First-principles data

| compound | symmetry | system | functional | remark | result | experiment |
|---|---|---|---|---|---|---|
| herzenbergite (tin(II) sulfide) | - | - | r2SCAN | - | calculated direct gap Eg,dir 1.507 eV | smallest direct gap = 1.3 eV (orthorhombic) |
| cesium zinc arsenide CsZnAs | P6₃/mmc | - | GAM | - | average volume per atom 34.1 Å³ per atom | - |
| iron nickel silicide FeNiSi₈ | Cmmm | - | PBEsol | - | average volume per atom 14.0 Å³ per atom | - |
| calcium rhodium nitride CaRhN | P4/mmm | - | r2SCAN | - | unit cell dimension a 3.590 Å; c 3.745 Å; theoretical density 5.401 g/cm^3; mean nearest-neighbor separation 2.094 Å | - |
| magnesium cadmium mercury telluride Mg₂Cd₂HgTe₅ | R3m | - | PET-OMAD-S (machine-learned potential) | - | average volume per atom 33.9 Å³ per atom | - |
| Hf-Mn-Au compound Hf₂MnAu | P4/mmm | - | PBEsol | - | Debye temperature from elastic constants 234.9 K | - |
| ruthenium aluminum chloride RuAlCl₆ | R3̄m | -1% uniaxial strain parallel to [0001] | rVV10 | not the ground state; doubtful: the run may have ended in a false, metastable or unconverged electronic or spin state | highest Γ-point phonon frequency of the simulation cell 386.5 cm-1 | - |
| Ta-Nb compound TaNb | Cmmm | - | LDA | - | density of states within about 0.2 eV of the Fermi energy 1.381 states/eV per atom; average band velocity magnitude at EF 5.511 10⁵ m/s | - |
| scandium nickel phosphide ScNi₂P₂ | P3̄m1 | - | LDA | doubtful: the average over energy may be far from the value at the Fermi level itself, and can even change the other way | density of states within about 0.2 eV of the Fermi energy 0.732 states/eV per atom | - |
| LuAl2Si2 | P-3m1 | - | rev-vdW-DF2 | - | density of states within about 0.2 eV of the Fermi energy 0.297 states/eV per atom | - |
| CuO2 | Immm | - | r2SCAN | - | theoretical density 5.327 g/cm^3; mean nearest-neighbor separation 1.688 Å; unit cell dimension a 3.819 Å; unit-cell parameter b 5.514 Å; c 5.657 Å; average distance from the Cu site to its 8 nearest neighbors 2.210 Å | - |
| Hf-Nb compound HfNb₂ | P6̄m2 | - | HSE06 | without LO-TO splitting | highest phonon wavenumber at q = 0 (without LO–TO splitting) 202 cm-1 | - |
| kagome iron germanide | - | - | PBEsol | - | E_f -0.20 eV per atom | - |
| AlAsS₃Se | P1 | - | r2SCAN+D3(BJ) | - | mean high-frequency relative permittivity 5.368; zero-frequency electronic refractive index (directional average) 2.317 | - |
| Zr3MoIr2 | Cmmm | - | PBEsol | - | compression modulus 200 GPa | - |
| tetragonal perovskite barium plumbate | - | - | r2SCAN+rVV10 | doubtful: the gap is so narrow that the bands may be crossed or inverted | calculated direct gap Eg,dir 0.134 eV | - |